crystal & space group & system & functional & remark & result \\
\hline
FePd$_{5}$ & No. 155 & - & GGA-PBEsol & - & atomic volume 14.2 Å3/atom \\
Ni3Si & Pm-3m & - & r²SCAN & - & bulk elastic modulus 241 GPa \\
W$_{2}$SO$_{5}$ & No. 99 & +2.4% shear strain between [001] and [110] & r²SCAN & - & strain-induced change in total energy 0.236 meV atom⁻¹; tangential stress 0.196 GPa \\
HgTcF$_{6}$ & No. 12 & +1.12% shear strain between [001] and [010] & rev-vdW-DF2 & doubtful: the average over energy may be far from the value at the Fermi level itself, and can even change the other way & electronic density of states near the Fermi level (within about 0.2 eV) 1.460 states/eV per atom \\
Sn$_{2}$Pb$_{13}$Si & No. 156 & - & r2SCAN+rVV10 & - & electronic density of states near the Fermi level (within about 0.4 eV) 0.290 states/eV per atom \\
Mo$_{2}$WGe$_{2}$ & No. 127 & on the lattice of Ti2WGe2 & GGA-PBEsol & - & electronic density of states near the Fermi level (within about 0.2 eV) 0.767 states/eV per atom \\
La$_{2}$VAlO$_{6}$ & No. 123 & - & GGA-PBEsol & without LO-TO splitting & top zone-centre optical mode 747 cm⁻¹ \\
Mg$_{2}$HgSSe$_{2}$ & No. 36 & - & SevenNet-l3i5 (machine-learned potential) & - & E$_{f}$ -0.90 eV/atom \\
Pd$_{3}$Pt$_{3}$Al$_{8}$ & No. 10 & - & GGA-PBEsol & - & atomic volume 16.0 Å3/atom \\
C8H18N2O4 & C2/m & at 1.5 GPa & PET-OMat-S+D3(BJ) (machine-learned potential) & - & lowest zone-centre optic mode frequency (negative when imaginary) -116.5 cm⁻¹ \\
Ca$_{2}$AuO$_{2}$Cl & No. 166 & +1% biaxial strain in the (0001) plane & LDA & doubtful & m$_{h}$* (harmonic average over directions) 6.385 m_e \\
Mg$_{2}$Cu$_{2}$PAs & No. 187 & - & GGA-PBEsol & - & atomic volume 16.1 Å3/atom \\
MgMn$_{4}$S$_{4}$Te & No. 119 & - & r²SCAN & - & E$_{f}$ -1.05 eV/atom \\
Ti$_{3}$Zr$_{2}$SSe$_{9}$ & No. 156 & - & r2SCAN+D3(BJ) & - & E$_{f}$ -1.41 eV/atom \\
CsRbMgFeH$_{6}$ & No. 156 & - & r²SCAN & - & elastic modulus C$_{33}$ 114.6 GPa; elastic modulus C$_{44}$ 7.64 GPa; Poisson's ratio from the Hill-averaged bulk and shear moduli 0.251; longitudinal acoustic velocity (polycrystalline average) 3.590 km s⁻¹; speed of sound (shear waves, polycrystal) 2.070 km s⁻¹; elastic Debye temperature θ$_{D}$ 273.1 K \\
HfPdAg & No. 107 & -1% uniaxial strain along [110] & vdW-DF2 & - & calculated band gap 0.00 eV \\